Computed values

DFT (r2SCAN) predicts that the polar Pca2₁ phase of HfO2 with 6.25 cat.% Ti ((001) epitaxial film, biaxial strain of -1%, alloy modelled by one Hf30Ti2O64 SQS, spatially uniform switching where the spacer layers turn polar and the polar layers turn into spacers) (remark: not checked against measurements) has a switching barrier Eb of 80.8 meV per formula unit, a ΔE(reversed − initial), same dopant site occupancy of 0.0 meV per formula unit and a c-axis spontaneous polarization, half the polarization change on switching of 55.5 μC cm⁻².
r²SCAN on r²SCAN+rVV10 geometries gives a C atom (in C3H8N; bonded to 3 H and N; one of 2 alike) of reacted Hf(NEtMe)4 (split into C6H16HfN2 (on O and Si) and 2 × C3H8N (on Si)) on amorphous SiO2 after drying, with 1.4 free OH/nm² and exposed, strained Si centers (surface coverage 0.69 nm⁻²) (remark: one small patch, and a learned potential made the glass; the surface is metastable, as it has a lower form; other products may be lower) a net Bader charge of the carbon atom in the ground state of 0.33 e, a final-state partial charge on C from Bader analysis, including the charge of the core hole of -0.73 e and a Bader electron gain ΔN of the adsorbate in response to core ionization (overestimates the transferred charge) of 0.08.
DFT (r2SCAN) predicts that an O atom (neighbours Ga at 1.81 Å (which has 3 O), Zn at 1.99 Å (4 O), In at 2.16 Å (6 O); 1.86 Å from the defect) at an O vacancy (charge +1; the missing O was bonded to 2 Ga and 1 Zn; nearest metals Ga at 1.7 Å, Ga at 1.8 Å, Zn at 2.0 Å, In at 3.7 Å and Zn at 3.8 Å) in amorphous InGaZnO4 (remark: a learned potential made the glass; this form is never the stable one in HSE06) has a s-projected atomic spin population (PAW sphere) of 0.012 electrons and a p-projected spin density integrated over the atomic PAW sphere of 0.080 electrons.
RPBE predicts that the lutetium vacancy defect on the (010)-oriented surface of CrB-type LuSi terminated by Lu atoms (bulk-truncated surface, most stable termination) (remark: the same calculation in r2SCAN missed its lab check on pure metals' adatoms; uses lower magnetic states in which it wasn't relaxed; this ideal face wouldn't be stable in equilibrium) has a migration energy along [001] of 2.57 eV, an E_f + Em, diffusion ∥ [001], stoichiometric, 300 °C of 2.90 eV, a hopping barrier across [001] of 2.72 eV and a diffusion activation energy Q = E_f + Em across [001], stoichiometric crystal at 300 °C of 3.05 eV.